Computed values

diffusion of the Ti self-interstitial along the Σ13 (510)[001] symmetric tilt grain boundary in rock-salt TiN
functional: PBEsol
remark: not checked against measurements
migration activation energy Ea,m parallel to [001]: 0.72 eV

ZrO2 (Pca2₁), coherent (nucleation-free) switching through Pbcm, oxygen shifting across the cation planes, (101) film, -2% biaxial strain
functional: r2SCAN+rVV10
average relative displacement of anions and cations on polarization reversal: 0.659 angstrom
effective charge of an anion over its travel: -2.01 e

amorphous gallium zinc oxide (Ga:Zn = 5:1 in atomic ratio) with interstitial fluorine, site where it relaxes to a fluoride ion in charge state -1, F coordinated to two Ga atoms at 1.94 and 1.95 Å, EF at the CBM, relative to ½F2
functional: HSE06 (relaxed in HSE06)
remark: a learned potential made the glass; not checked against measurements; one site in one model
formation energy of the defect in the -1 charge state: -3.49 eV

W (space group Pm-3n), A15 structure, in tension along [100], other stresses relaxed
functional: r2SCAN
volume change at 1% tensile strain: 0.6 %
volume change at 2.5% tensile strain: 1.5 %
volume change at 5% tensile strain: 3.1 %
volume change at 7.5% tensile strain: 4.6 %
volume change at 10% tensile strain: 6.0 %
volume change at 12.5% tensile strain: 7.3 %

pristine cobalt (0001) substrate, C atom (in CH3N; bonded to 3 H and N) of the adsorbed product of the step NMe2* → NMe* + CH3* (earlier: NMe2 is adsorbed alone), at a coverage of 1.19/nm²
functional: PBEsol ΔSCF on r2SCAN+rVV10 geometries
remark: not checked against measurements; the product may have lower forms
core-level C 1s binding-energy shift (relative to C bonded to 3 H and N in gaseous HNMe2, after adding the adsorbate-free surface's work function): -1.18 eV

hafnium dioxide (HfO2) (space group #29), complex formed by interstitial hydrogen and nitrogen on the oxygen site (H(i)–N(O)), charge +1, spin 1/2, on the O site with 3 Hf at a mean 2.10 Å, about C1 symmetry, nucleus: N with 1 H at 1.02 Å and 3 Hf at 2.13 to 2.49 Å, part of the defect and with the most spin
functional: HSE06
remark: this charge is never the stable one; the electron may be partly the host's own
principal component of A(¹⁴N) with the smallest absolute value: -14.3 MHz
¹⁴N HFC principal value Aii (second largest in magnitude): -14.9 MHz
A(¹⁴N) principal value (largest in magnitude): 83.6 MHz
core contribution to A_iso(¹⁴N): -32.7 MHz

monoclinic HfO2(001) on amorphous SiO2, added N atom (bonded to 1 Si at 1.67 Å and 2 Hf at 2.10 Å; 0.3 Å into the monoclinic HfO2 from the interface) at an O vacancy with added N (charge -1; 0.3 Å into the monoclinic HfO2 from the interface) in a stack
functional: HSE06 ΔSCF
remark: atoms' shifts narrowly missed their lab check; one small model of the interface
core-level N 1s binding energy (from the valence band maximum of monoclinic HfO2, calibrated to one measured line): 392.59 eV

2H-MoTe2 (P63/mmc) with Tc on 4.17% of the Mo sites (5.4×10²⁰ cm⁻³), bulk layered crystal, periodic array of neutral dopants, at the undoped r2SCAN+rVV10 lattice, site symmetry mm2, no spin-orbit coupling
functional: r2SCAN on r2SCAN+rVV10 geometries
remark: not checked against measurements; another form is close in energy, and other methods may prefer it; other states lie between the host-like edges
calculated Δ(EC − EV) on doping for the host-like band edges: -0.003 eV

hydroxylated (0001) surface of α-Al2O3 at a bridging OH coverage of 15.3 nm⁻², band of the bend of OH bonded to two Al and Hf (the lower in wavenumber of 2 such; 2 modes per cell) at the reacting site before the step O-H* + O-Hf(OH)3* → (O)2Hf(OH)2* + H2O (earlier: HfCl4 binds at O-H and loses Cl as HCl, then H2O replaces the grafted group's Cl with OH, releasing HCl (three times)), lateral cell size 1.4 nm²
functional: PBEsol
remark: such values missed their lab check in r2SCAN+rVV10; less sure, as it couples to atoms that were held
intensity-weighted mean harmonic frequency: 822 1/cm

germanium-I, substitutional ruthenium atom (RuGe), at the measured lattice, charge -1, spin 1/2, about C3v symmetry, nucleus: Ge with 4 Ge at 2.44 to 2.45 Å, 6.1 Å from the atom with the most spin, mean of 3 alike
functional: HSE06
remark: sensitive to the k-mesh; rough, as it's sensitive to the k-mesh; the isotropic part lacks core polarization
⁷³Ge hyperfine principal value A1 (ordered by increasing magnitude): -21.1 MHz
principal HFCC A(⁷³Ge), intermediate in magnitude: -21.6 MHz
largest-magnitude principal value of the ⁷³Ge hyperfine tensor: -23.1 MHz

amorphous InGaZnO4 capped with amorphous HfO2, O atom (bonded to 1 O at 1.46 Å and 2 Hf at 2.25 to 2.29 Å; bonded to the added O; 1.9 Å into the amorphous HfO2 from the interface) at interstitial O (charge 0; 0.5 Å into the amorphous HfO2 from the interface) in a stack
functional: r2SCAN ΔSCF on HSE06 geometries
remark: atoms' shifts narrowly missed their lab check; one small model of the interface
O 1s binding energy shift relative to the average inside the defect-free amorphous HfO2: 2.49 eV

bare GaN(10-10), surface Ga atom (bonded to 4 N, and to Al of the adsorbate; 1.1 Å below the adsorbate-free surface's top heavy atom) beside reacted AlMe2(OiPr) (split into C4H10AlO (on Ga and N) and CH3 (on Ga)), coverage 1.01 per nm²
functional: r2SCAN on r2SCAN+rVV10 geometries
remark: other products may be lower
initial-state Bader charge of Ga (no core hole): 1.55 e
final-state Bader charge of Ga, including the core-hole charge: 1.86 e

Y3Al5O12 garnet, arsenic on the oxygen site (AsO)
functional: DD-RSH-CAM
remark: an unsure finite-size correction; the carriers may be the host's own; a charge may not be stable; the host's gap may be too wide; this method missed its lab check
transition level ε(7+/5+) measured from the VBM: 1.61 eV
transition level ε(7+/5+) measured down from the CBM: 6.47 eV

zero-bias junction of FE Hf0.5Zr0.5O2(001) (Pca2_1) with Ti-terminated TiN(111) on both sides, 8 cation planes thick, ordered alloy, rock-salt TiN strained to fit the film, abrupt single-domain model, polarization counted from cubic fluorite, with 1/2 O added and 1/2 H added for each outermost cation at its top interface, polarized toward the top interface
functional: PBEsol with a finer k-mesh on r2SCAN+rVV10 geometries
remark: not checked against measurements; the reference film became distorted at an interface; includes any change in the interface's reconstruction
interfacial OH formation energy relative to the stoichiometric interface, with O2 and H2 at 0 K and no corrections: -5.84 eV per OH added

the reaction HF* → F* + H* on Al-terminated D023-ZrAl3(110)
functional: harmonic transition-state theory on optB88-vdW//rev-vdW-DF2
remark: the same calculation in rev-vdW-DF2 missed its lab check on barriers
log10(k1/s⁻¹), forward step, T = 200 °C: 12.5
log10(k1/s⁻¹), forward step, T = 300 °C: 12.5
log10(k1/s⁻¹), forward step, T = 400 °C: 12.4
300 °C reverse rate constant per site at unit coverages, log10(k/s⁻¹): -4.3
log10 of the probability of reaction per surface impingement from the gas at 300 °C: -0.1

orthorhombic antipolar Hf0.5Zr0.5O2 (space group No. 61, Pbca) containing scandium on 12.5% of its cation sites and charge-balancing oxygen vacancies on 3.12% of its O sites, Hf14Zr14Sc4O62 SQS supercell, one configuration, matched to the polar phase's (111) plane at +2% biaxial strain, own lowest-energy orientation
functional: r2SCAN+rVV10
remark: not checked against measurements; the polar phase is strongly distorted
relative energy with respect to the ferroelectric Pca2_1 film: -8.0 meV per formula unit

free-standing (101) slab of polar orthorhombic (Pca21) Hf0.5Zr0.5O2 with 8 cation layers, polar axis c, Hf and Zr in alternate planes, with 1 × (O replaced by N on the positive face and O replaced by F on the negative face) per 37 Å² cell
functional: one-shot HSE06 on r2SCAN+rVV10 orbitals and geometries
remark: not checked against measurements; the bare film is only metastable
energy change from the bare film (per pair of charges put on the faces, taking up HF and NH3 and giving off H2O, negative if favorable): -0.374 eV
ionisation potential shift relative to the clean slab (measured from the bulk valence band maximum, averaged over the two faces): 0.46 eV

SiH4* → SiH3* + H* over Si-terminated NbSi2(10-12) in the presence of 7.8 CH3O per nm², simulation cell of 1.53 nm² in the surface plane
functional: RPBE//rev-vdW-DF2
remark: the surface itself rearranges; the layer rearranges into a higher form than its reference, and a lower one may exist; no saddle was found on the path; it binds differently on the clean surface
change in energy of the proposed path's highest point on going from the clean to the covered surface, both measured from the gas: 1.48 eV

ferroelectric Pca2_1 ZrO2(001) film sandwiched between W(110) electrodes under short-circuit conditions, 8 cation planes thick, bcc W strained to fit the film, abrupt single-domain model, polarization counted from cubic fluorite, with 1/2 O removed and 1/2 F added for each outermost cation at its top interface, polarized away from the top interface
functional: PBEsol with a finer k-mesh on r2SCAN+rVV10 geometries
remark: the same calculation in HSE06 missed its lab check
Schottky barrier for electrons ΦBn (P away from the contact): 1.16 eV
electron Schottky barrier height with polarization pointing toward the interface: 1.64 eV
Schottky barrier for holes ΦBp (P away from the contact): 2.69 eV
hole Schottky barrier height with polarization pointing toward the interface: 2.21 eV

Si/Ti-terminated TiSi(210) with one Ti atom 5.1 Å below the surface replaced by Hf, unit-cell axes b < c < a
functional: r2SCAN+rVV10 on rescaled rev-vdW-DF2 geometries
remark: the same calculation in rev-vdW-DF2 missed its lab check on pure metals
formation energy of substitutional Hf on the Ti site (referenced to the elemental solids): 0.08 eV

the reaction ScCl3* + Si* → ScCl2* + SiCl* on Sc/Si-terminated ScSi(010) (axes c < a < b)
functional: rev-vdW-DF2
remark: this method missed its lab check; close to its periodic image, so may depend on the cell's size
activation barrier with respect to the separately adsorbed reactants: 2.54 eV

pristine Ir(111) slab, band of the bend of SiH bonded to three Ir (the higher in wavenumber of 2 such; one mode per cell) at the reacting site after the step SiH2Cl* → SiH2* + Cl* (earlier: SiH2Cl2 dissociates at its bond to Cl), lateral cell size 1.0 nm²
functional: PBEsol
remark: not checked against measurements; one H had left the Si atom beforehand, which the equation doesn't show; the product may have lower forms
integrated IR absorption intensity per cell, polarised along the surface normal: 2.1 km/mol

α-cristobalite SiO2(101) with a single-silanol density of 4.9 nm⁻², band of the twist of CH2 bonded to two C (mixed with the bend of CH bonded to two C and Ir; the lower in wavenumber of 2 such; one mode per cell) at the reacting site after the step O-H* + Ir(MeCp)(chd) → O-Ir(chd)* + MeCpH (chd = 1,3-cyclohexadiene), lateral cell size 1.6 nm²
functional: PBEsol
remark: such values missed their lab check in r2SCAN+rVV10; the product may have lower forms
vibrational frequency in the harmonic approximation: 1154 1/cm

dititanium nitride (Ti2N) (space group #136), antimony on the nitrogen site (SbN)
functional: RPBE on r2SCAN geometries
remark: not checked against measurements
heat of solution of antimony (references: bulk Sb, N2): 8.11 eV